compound  space group  system  theory  result
K3Cu2CrCl9  C2/m  -  r2SCAN+U  magnetic moment 0.27 μB per atom
Sr2NiIrGe2  Ibam  -  r2SCAN+rVV10  Sr 4d partial density of states at the Fermi level per eV per Sr atom 0.41; Ni 3d partial density of states at the Fermi level per eV per Ni atom 0.54; Ir 5d partial density of states at the Fermi level per eV per Ir atom 0.31; Ge 4s partial density of states at the Fermi level per eV per Ge atom 0.043; Ge 4p partial density of states at the Fermi level per eV per Ge atom 0.29
Cu2Au3Zn4  C2/m  -  r²SCAN  average net Bader charge per Cu atom 0.15 e; average net Bader charge per Au atom -0.68 e; average net Bader charge per Zn atom 0.44 e
RbSe2Br6  C2/c, monoclinic  -  r2SCAN+rVV10  average net Bader charge per Rb atom 0.87 e; average net Bader charge per Se atom 0.55 e; average net Bader charge per Br atom -0.33 e
RhPt6Sn  P4/mmm, tetragonal  119Sn Mössbauer effect  r²SCAN  isomer shift at Sn nuclei (CaSnO3 or SnO2 standard) 1.19 mm/s; QS(Sn) 0.11 mm/s; principal EFG component V_zz at the Sn site -1.32 ×10²¹ V/m²; asymmetry parameter of the electric field gradient at Sn 0.00
Li2IrAgH6  P-3m1, trigonal  -  r²SCAN  m_h (∥ ab) 1.2 m₀; hole effective mass along the c axis 0.68 m₀
Sc2NiRh  P4/mmm, tetragonal  -  r²SCAN  volume-normalized absorption cross section of a small nanosphere in water (400–700 nm) 21 μm²/μm³; volume-normalized absorption cross section of a small nanosphere in water (700–1350 nm) 6.6 μm²/μm³
MnRhP2  Pmc21  -  r²SCAN  modulus of rigidity 88.7 GPa; Young's modulus of elasticity 211 GPa; Poisson's ratio 0.19; density ρ 6.81 g/cm3; bulk modulus 114 GPa; universal anisotropic index 0.16
SrIn2NpBr8  P2/m, monoclinic  -  HSE  calculated lowest direct bandgap 1.33 eV
Sc6In5Sn  Immm, orthorhombic  -  r²SCAN  Sc 3d PDOS per atom integrated over occupied states 1.9; Sc 3d-band center vs. E_F (occupied states) -1.48 eV; In 5s PDOS per atom integrated over occupied states 1.2; In 5s-band center vs. E_F (occupied states) -5.96 eV; In 5p PDOS per atom integrated over occupied states 2.4; In 5p-band center vs. E_F (occupied states) -2.65 eV
Cd2Si(P2O7)2  C2/c, monoclinic  -  r²SCAN  atomic volume 13.0 Å³ per atom
Y3RhPt2Sn3  P-62m, hexagonal  -  r²SCAN  position of the reflectivity dip 460 nm; reflectivity at the dip wavelength 44 %
C13H20Br2N4Ni  P-1, triclinic  -  r2SCAN+rVV10  principal EFG component V_zz at the Ni site -5.15 ×10²¹ V/m²; asymmetry parameter of the electric field gradient at Ni 0.42; magnitude of e²qQ/h at the Ni site 20.2 MHz; highest Ni NQR frequency 10.4 MHz
MgAu2Zn4  P42/mnm, tetragonal  -  r²SCAN  interband contribution to ε_2 at 3 eV 11; interband contribution to ε_2 at 5 eV 3.3
M-niobia  I4/mmm, tetragonal  -  r²SCAN  avg. Bader vol. (Nb) 9.6 Å³; avg. Bader vol. (O) 15.5 Å³
Ta7Mo5  Cmmm, orthorhombic  -  r²SCAN  Ta 5d partial density of states at the Fermi level per eV per Ta atom 0.72; Mo 4d partial density of states at the Fermi level per eV per Mo atom 0.54